Calculated properties

Compound  Case  Theory  Remark  Nuclear quadrupole coupling constant C_Q of ¹⁷O [MHz]  EFG asymmetry parameter η
a-InGaZnO4  O atom (bonded to 1 Ga and 2 Zn; 2.84 Å from the defect) at an O vacancy holding two H (charge +2; as one H on metal and a hydroxyl; the missing O was bonded to 3 In and 1 Ga; nearest metals In at 2.1 Å, In at 2.2 Å, Ga at 2.3 Å, In at 2.4 Å and Ga at 3.4 Å)  r²SCAN  such values missed their lab check; a learned potential made the glass  5.09  0.35